{"compound": "3C-SiC", "system": "Pb replacing Si (Pb_Si), neutral charge state, defect density 1×10²⁰ cm⁻³", "method": "r2SCAN + T-matrix and Boltzmann transport", "remark": "this method missed its lab check", "mean phonon-defect scattering rate from the force-constant change alone (2 THz) [ns⁻¹]": 0.024, "mean phonon-defect scattering rate from the force-constant change alone (3 THz) [ns⁻¹]": 0.16, "mean phonon-defect scattering rate from the force-constant change alone (4 THz) [ns⁻¹]": 0.77, "mean phonon-defect scattering rate from the force-constant change alone (6 THz) [ns⁻¹]": 12, "mean phonon-defect scattering rate from the force-constant change alone (8 THz) [ns⁻¹]": 89, "mean phonon-defect scattering rate from the force-constant change alone (12 THz) [ns⁻¹]": 31}